Within vdW-DF2, Si substituting for As in La2Pd2PAsO2 (space group P4mm) (1 in 4) is found to have a density of states N(E) averaged over approximately EF ± 0.4 eV of 0.391 states/eV per atom.
The point defect Vac_Si⁰ in TiIrSi (space group #62) (24-site supercell, all Δμ = 0 relative to the elemental phases) was studied in hybrid DFT (HSE06) (remark: doubtful: it includes the strain energy of another functional's geometry), where its formation energy equals 3.30 eV.
A 2D form of Mo2ReS5Te (space group #8) (2L) was studied in MS-PBEl, where its density of states N(E) averaged over approximately EF ± 0.2 eV equals 0.410 states/eV per atom.
Within DFT-PBEsol, Hf3ZrSe4H8 (space group #160) is found to have a GH of 75.53 GPa, an E_VRH of 185.5 GPa, an elastic stiffness coefficient c11 of 241.3 GPa, an elastic stiffness coefficient c12 of 66.91 GPa, an elastic stiffness coefficient c13 of 38.25 GPa and an elastic stiffness coefficient c33 of 252.5 GPa.
Within OFR2, the point defect As_Se in Sb2SeTe2 (space group #62) (1-in-8 replacement) (remark: doubtful: the moment doesn't fit the electron count, so bands are partly filled on this k-mesh) is found to have a net spin magnetization integrated over the cell of 0.709 μB and a maximum site-projected spin moment of 0.190 μB.
The point defect Vac_Sn⁰ in HfSnS2Te2 (space group #164) (24 atoms/cell) was studied in rVV10, where its density of states N(E) averaged over approximately EF ± 0.4 eV equals 0.284 states/eV per atom.
Within DFT-PBEsol, the point defect Vac_Co⁰ (site 2 of 7) in Co7Ge2Si2 (space group #156) (33 atoms/cell) is found to have an average outward displacement of the defect's nearest neighbors of -0.070 Å and a maximum atomic displacement in the host lattice of 0.742 Å.
Ca2CdAg (space group P4/mmm) was studied in DFT (r2SCAN), where its density of states N(E) averaged over approximately EF ± 0.4 eV equals 0.678 states/eV per atom and its excess enthalpy over a mechanical mixture of Pm-3m CaAg and Pm-3m CaCd equals 18.63 meV per atom.
SrMgO2 (space group #152) was studied in DFT (r2SCAN), where its average volume per atom equals 15.3 Å³/atom.
Within hybrid DFT (HSE06), Ni10InSn5 (space group #71) is found to have a calculated bandgap energy of 0.00 eV.
The point defect Hf_Ti (next to 3 C) in Ti5Al2C2N (space group #166) (1-in-20 replacement) was studied in AM05 (remark: doubtful: it includes the strain energy of another functional's geometry), where its substitutional energy equals 0.30 eV.
Within r²SCAN-L, the point defect Se_Sb⁰ in Sn2Sb2Se5 (space group #164) (36-site supercell, all Δμ = 0 relative to the elemental phases) (remark: doubtful: it includes the strain energy of another functional's geometry) is found to have a formation energy of 1.11 eV.
A sheet of AsSeCl (space group P21/m) (1 layer) was studied in MGGAC, where its E_vac − E_CBM equals 4.91 eV.
A (110) slab of Sr3Pd2As3 (space group #63) (film thickness 8.1 Å) was studied in MS1 (remark: doubtful: it includes the strain energy of another functional's geometry), where its surface energy σ equals 0.94 J/m2.
Within hybrid DFT (HSE06), a (110) slab of Hf2Au3 (space group #129) (film thickness 9.9 Å) is found to have a calculated bandgap energy of 0.00 eV.
Within hybrid DFT (HSE06), a (001) slab of Fe3Pt4Ni2 (space group #12) (film thickness 7.6 Å) is found to have a total magnetic moment per atom of 1.54 μ_B/atom.